First-principles data

amorphous Si3N4 with 4.3 NH2 and 4.3 NH per nm², reaction N-H* + Mo(cht)(CO)3 → N-Mo(CO)3(cht·H)* (Mo(cht)(CO)3 = tricarbonyl(cycloheptatriene)molybdenum), 1.16 nm² cell by HSE06-D3(BJ)//r2SCAN+rVV10 (remark: r2SCAN+rVV10 missed its lab check on barriers; a higher saddle may lie on the way; a lower path may exist; its edge-sharing tetrahedra may be unusually reactive; one patch of a glass that a learned potential made; the slab has a lower form) -> activation energy from the adsorbed state 1.73 eV, ΔETS (vs. separated reactants) 0.71 eV
Cl/Si(100)-(2×1) at one Cl per dimer atom, reaction PH3 → PH2* + H* (opening one of the surface's Si-Si bonds), 1.18 nm² cell by optB88-vdW//r2SCAN+rVV10 (remark: r2SCAN+rVV10 missed its lab check on barriers) -> activation energy from the adsorbed state 1.78 eV, ΔETS (vs. separated reactants) 1.59 eV
dried a-SiO₂ with strained, exposed Si sites and 1.4 free OH/nm², reaction SiMe3(NMe2) → SiMe3* + NMe2* (opening one of the surface's Si-O bonds; SiMe3(NMe2) = (dimethylamino)trimethylsilane), 1.45 nm² cell by optB88-vdW//r2SCAN+rVV10 (remark: r2SCAN+rVV10 missed its lab check on barriers; a lower path may exist; an unconfirmed saddle; one patch of a glass that a learned potential made; the slab has a lower form) -> activation energy from the adsorbed state 0.92 eV, ΔETS (vs. separated reactants) -1.03 eV
Si0.5Ge0.5(100)-(2×1), with one Cl on each dimer atom, etch step (*Ge)SiCl3 → *GeCl + SiCl2(g) (SiCl2 leaving; once the site has reacted with 2 HCl), at the Si that starts bonded to Cl at 2.03, Cl at 2.03, Cl at 2.04 and Ge at 2.43 Å, whose 2.03 Å bond breaks, whose 2.43 Å bond breaks, 1.22 nm² cell by HSE06-D3(BJ)//r2SCAN+rVV10 with a ωB97M-V cluster correction (remark: r2SCAN+rVV10 missed its lab check on barriers; includes the strain of a crowded layer; one random arrangement of the alloy) -> kinetic barrier 2.02 eV